{"compound": "ThPt2", "space_group": "Fd-3m", "system": "neutral Th-on-Pt antisite, 24-atom cell, Pt-rich", "method": "DFT (r2SCAN)", "E_form [eV]": 5.83}
{"compound": "Cd4ZnSe4Te", "space_group": "Cm, No. 8", "system": "neutral point defect V_Cd (site 1 of 4), 30-atom simulation cell, with respect to the elemental phases", "method": "DFT-PBE", "E_form [eV]": 2.11}
{"compound": "Ge15Si", "space_group": "Pm, No. 6", "system": "neutral point defect V_Ge (site 2 of 15), supercell size: 32 atoms, chemical potential limit: Ge-rich", "method": "DFT (r2SCAN)", "remark": "doubtful: it includes the strain energy of another functional's geometry", "E_form [eV]": 2.93}
{"compound": "NbWCN", "space_group": "Pmm2", "system": "neutral C vacancy, 32-atom cell, from the pure elements", "method": "MACE-MPA-0 (machine-learned potential)", "E_form [eV]": 1.21}
{"compound": "InGa4Al3Sb6As2", "space_group": "Pm", "system": "neutral Sb vacancy (site 6 of 6), 32-atom cell, from the pure elements", "method": "DFT-PBEsol", "E_form [eV]": 2.74}
{"compound": "magnesium metasilicate", "space_group": "C2/m, No. 12", "system": "neutral point defect Mg_Si, 30-atom simulation cell, with respect to the elemental phases", "method": "SevenNet-l3i5 (machine-learned potential)", "E_form [eV]": 3.78}
{"compound": "Sn2S2SeTe", "space_group": "P3m1", "system": "neutral H interstitial, 36-atom cell, from the pure elements", "method": "SevenNet-l3i5 (machine-learned potential)", "remark": "doubtful: it includes the strain energy of another functional's geometry", "E_form [eV]": 0.36}
{"compound": "Nb2V2CN3", "space_group": "P1", "system": "neutral N vacancy (next to 2 Nb and 4 V), 32-atom cell, from the pure elements", "method": "MACE-MPA-0 (machine-learned potential)", "E_form [eV]": 1.14}
{"compound": "tetragonal tin monoxide", "system": "neutral point defect V_Sn, -0.75% biaxial (001) strain, 32-atom supercell, O-rich conditions", "method": "SevenNet-l3i5 (machine-learned potential)", "remark": "doubtful: it includes the strain energy of another functional's geometry", "E_form [eV]": -1.12}
{"compound": "CrW3C2N2", "space_group": "Fmm2", "system": "neutral W vacancy (next to 4 C and 2 N), under -2.4% of biaxial strain in the (001) plane (on the ordered crystal's own axes), 24-atom cell, from the pure elements", "method": "DFT-PBEsol", "E_form [eV]": 3.75}
{"compound": "GaAl5AsP5", "space_group": "Pmm2, No. 25", "system": "neutral point defect Al_P (next to 2 Al and 2 Ga), 24-atom simulation cell, with respect to the elemental phases", "method": "SevenNet-l3i5 (machine-learned potential)", "E_form [eV]": 2.65}
{"compound": "GaGe2SbTe5", "space_group": "P3m1, No. 156", "system": "neutral point defect Sb_Ge (site 1 of 2), 36-atom simulation cell, with respect to the elemental phases", "method": "PET-MAD-S 1.6 (machine-learned potential)", "remark": "doubtful: it includes the strain energy of another functional's geometry", "E_form [eV]": -0.26}
{"compound": "Sr3VRuO7", "space_group": "I4mm, No. 107", "system": "neutral vanadium self-interstitial, 24-atom simulation cell, with respect to the elemental phases", "method": "vdW-DF-C09", "remark": "doubtful: it includes the strain energy of another functional's geometry", "E_form [eV]": 3.97}
{"compound": "Ti2CN", "space_group": "P4/mmm", "system": "neutral N-on-C antisite, 32-atom cell, from the pure elements", "method": "DFT (LDA)", "remark": "doubtful: it includes the strain energy of another functional's geometry", "E_form [eV]": -2.31}
{"compound": "L10 PdPt", "space_group": "P4/mmm, No. 123", "system": "neutral point defect O_i, supercell size: 32 atoms, chemical potential limit: Pt-rich", "method": "DFT-PBEsol", "E_form [eV]": 1.37}
{"compound": "BiSb3Te6", "space_group": "Cm", "system": "neutral Te vacancy (site 6 of 6), 30-atom cell, from the pure elements", "method": "PET-OMAD-S+D3(BJ) (machine-learned potential)", "E_form [eV]": 1.79}
{"compound": "nickel trialuminide", "space_group": "Cmmm, No. 65", "system": "neutral point defect V_Al (next to 10 Al and 2 Ni), supercell size: 32 atoms, chemical potential limit: Ni-rich", "method": "MACE-MPA-0 (machine-learned potential)", "E_form [eV]": -0.02}
{"compound": "Al3As2Sb", "space_group": "P3m1, No. 156", "system": "neutral point defect Al_Sb, 24-atom simulation cell, with respect to the elemental phases", "method": "PET-OMAD-S (machine-learned potential)", "E_form [eV]": 2.22}
{"compound": "NiAs-type PtSn", "space_group": "P63/mmc", "system": "neutral Sn vacancy, 32-atom cell, Sn-rich", "method": "PET-OMAD-S (machine-learned potential)", "E_form [eV]": 2.73}
{"compound": "InGa2AlAs4", "space_group": "R3m, No. 160", "system": "neutral point defect Ga_i, 32-atom simulation cell, with respect to the elemental phases", "method": "DFT (r2SCAN)", "remark": "doubtful: it includes the strain energy of another functional's geometry", "E_form [eV]": 2.62}
{"compound": "ScAlN2", "space_group": "Pna21, No. 33", "system": "neutral point defect V_N (site 2 of 2), 32-atom simulation cell, with respect to the elemental phases", "method": "DFT-PBEsol", "E_form [eV]": 4.74}
{"compound": "In3Al2As5", "space_group": "R3m, No. 160", "system": "neutral point defect In_Al (site 1 of 2), 40-atom simulation cell, with respect to the elemental phases", "method": "r²SCAN+rVV10", "E_form [eV]": 0.37}
{"compound": "In4Ga2Se5S", "system": "neutral point defect Ga_In (site 2 of 4) in a sheet, 36-atom simulation cell, with respect to the elemental phases", "method": "DFT-PBE", "remark": "doubtful: it includes the strain energy of another functional's geometry", "E_form [eV]": -0.20}
{"compound": "Sn4Ge2HfSiO16", "space_group": "Fmmm, No. 69", "system": "neutral point defect V_Sn (site 1 of 2), 24-atom simulation cell, with respect to the elemental phases", "method": "DFT-PBEsol", "remark": "doubtful: it includes the strain energy of another functional's geometry", "E_form [eV]": 10.65}
{"compound": "In4PAs3", "space_group": "R3m, No. 160", "system": "neutral point defect V_As (site 1 of 3), 32-atom simulation cell, with respect to the elemental phases", "method": "PET-OMat-S (machine-learned potential)", "E_form [eV]": 2.14}
{"compound": "alpha-cristobalite silica", "system": "neutral point defect O_i, supercell size: 24 atoms, chemical potential limit: O-rich", "method": "SevenNet-l3i5 (machine-learned potential)", "E_form [eV]": 2.08}
{"compound": "Mg2CdZnO4", "space_group": "P3m1, No. 156", "system": "neutral point defect V_Mg (site 2 of 2), 32-atom simulation cell, with respect to the elemental phases", "method": "DFT-PBEsol", "E_form [eV]": 8.51}
{"compound": "GeSi2N4", "space_group": "P21/m", "system": "neutral Ge-on-Si antisite (site 1 of 2), 28-atom cell, from the pure elements", "method": "DFT-PBE", "remark": "doubtful: it includes the strain energy of another functional's geometry", "E_form [eV]": 2.62}
{"compound": "Mo2V2SeTe7", "space_group": "P3m1, No. 156", "system": "neutral point defect v_Mo (site 1 of 2), 36-atom simulation cell, with respect to the elemental phases", "method": "rVV10", "E_form [eV]": 3.03}
{"compound": "TaNbC2", "space_group": "R-3m", "system": "neutral H interstitial, 28-atom cell, from the pure elements", "method": "DFT-PBEsol", "E_form [eV]": 1.64}
{"compound": "PtSeTe", "space_group": "P3m1, No. 156", "system": "neutral point defect Te_Se, 27-atom simulation cell, with respect to the elemental phases", "method": "vdW-DF-C09", "remark": "doubtful: it includes the strain energy of another functional's geometry", "E_form [eV]": 0.34}
{"compound": "WC-type niobium nitride", "space_group": "P-6m2, No. 187", "system": "neutral point defect O_i, -0.5% biaxial (0001) strain, 36-atom supercell, Nb-rich conditions", "method": "SevenNet-l3i5 (machine-learned potential)", "E_form [eV]": 1.43}